We ran r2SCAN+rVV10 on scheelite-type TcKO4 and found that its density ρ is 3.43 g/cm³, its decomposition energy (negative if stable) is -154 meV/atom and its cohesive energy is 5.03 eV atom⁻¹.

We ran HSE06 on LaCaF5 (space group I41md) and found that its theoretical band gap is 8.94 eV.

We ran r2SCAN on BaCuSi3 (space group I4mm) and found that its density ρ is 4.89 g/cm³, its decomposition energy (negative if stable) is 75 meV/atom, its cohesive energy is 4.24 eV atom⁻¹ and its DOS at the Fermi level is 0.19 per eV per atom.

We ran r2SCAN on Al4Co8Fe3Ti (space group P4/mmm) and found that its cell volume per atom is 11.6 Å³ per atom.

When AlCsCl4 (space group Pnma) is calculated with r2SCAN+rVV10, the density ρ is 2.69 g/cm³, the decomposition energy (negative if stable) is -51 meV/atom and the cohesive energy is 3.77 eV atom⁻¹.

When FeNiOF3 (space group P-421m) is calculated with r2SCAN+U, the largest local moment is 3.91 Bohr magnetons, the saturation magnetic polarisation J_s is 0.00 T and the E(lowest non-FM order) − E(FM) is -63 meV per magnetic atom.

We ran PBEsol+U, of the electrons alone, at long wavelengths on ZrFe3Sr4O12 (space group R-3) and found that its optical index n is 3.271 and its double refraction is 0.005.

We ran HSE06 on PdNa2H2 (space group I4/mmm) and found that its cell volume per atom is 14.4 Å³ per atom.

We ran r2SCAN+U on FeCo2Cl7 (space group C2/m) and found that its cell volume per atom is 23.1 Å³ per atom.

When the (001) surface plane of α-MoB is calculated with RPBE, the E_ads(O) from RPBE is -0.29 eV.

We ran r2SCAN+rVV10 on Mn(OH)Br (space group P3m1) and found that its density ρ is 4.33 g/cm³ and its cohesive energy is 3.88 eV atom⁻¹.

When RbNiCrF6 (space group P42/mmc) is calculated with r2SCAN, the magnetic moment per atom is 0.56 μB per atom.

When GaInCs2Br6 (space group Fm-3m) is calculated with rev-vdW-DF2, the density ρ is 4.36 g/cm³ and the decomposition energy (negative if stable) is 11 meV/atom.

When Ta2HfNiO8 (space group P2) is calculated with PBE, the cell volume per atom is 11.8 Å³ per atom.

When CsRbO (space group P21/m) is calculated with r2SCAN, the density ρ is 4.52 g/cm³ and the cohesive energy is 2.49 eV atom⁻¹.

We ran r2SCAN on FeZr6Sb2 (space group P-62m) (ISPIN = 1) and found that its heat of formation is -0.53 eV atom⁻¹.